Calculated properties

orthorhombic GaIr$_5$ (Cmmm) | r2SCAN meta-GGA | computed band gap 0.0 eV
tetragonal GeMn$_2$Zn (P4/mmm) | r2SCAN meta-GGA | plasma frequency 3.16 eV | rms Fermi velocity 4.06 ×10⁵ m/s | resistivity times mean free path 21.9 ×10⁻¹⁶ Ω m² | lowest plasma frequency 2.82 eV | highest plasma frequency 3.77 eV | resistivity times mean free path along best axis 15.2 ×10⁻¹⁶ Ω m²
monoclinic Ba$_2$S$_6$TiU (C2/m) | HSE06 hybrid DFT | computed band gap 0.8 eV
cubic AlFeNiRu (F$\bar{4}$3m) | r2SCAN meta-GGA | mean Bader basin volume (Fe) 10.5 Å³ | mean Bader basin volume (Ni) 13.7 Å³ | mean Bader basin volume (Ru) 20.3 Å³ | mean Bader basin volume (Al) 5.6 Å³
tetragonal F$_4$KNaO$_2$W (P4/nmm) | r2SCAN shifted to the HSE06 gap | refractive index at 589 nm (across c) 1.50 | refractive index at 589 nm (along c) 1.87
monoclinic Au$_2$Ba$_3$In$_4$ (C2/m) | r2SCAN meta-GGA | mean Bader charge (Ba) 1.24 e | mean Bader charge (Au) -1.10 e | mean Bader charge (In) -0.38 e
rhombohedral Hf$_4$Ir$_2$Mn (R$\bar{3}$m) | r2SCAN meta-GGA | states at the Fermi level 0.56 per eV per atom
rhombohedral GdO$_6$RhSr$_3$ (R$\bar{3}$c) | r2SCAN meta-GGA | quadrupole coupling size (Gd) 1100 MHz | highest NQR line (Gd) 550 MHz | field gradient Vzz (Rh) 3.14 ×10²¹ V/m² | field gradient's asymmetry (Rh) 0.00 | field gradient Vzz (O) 8.17 ×10²¹ V/m² | field gradient's asymmetry (O) 0.18